| Crystal | Space group | Case | Functional | Result |
|---|---|---|---|---|
| WCrN2 | Cm, No. 8 | Al substitutional on Cr (AlCr), 1 in 8 | MACE-MPA-0 (machine-learned potential) | substitutional energy -1.42 eV |
| alpha-Pd3Nb | - | Ru substitutional on Pd (RuPd) (site 2 of 2), 1 in 27 | DFT-PBEsol | density of states within about 0.4 eV of the Fermi energy 0.539 states/eV per atom |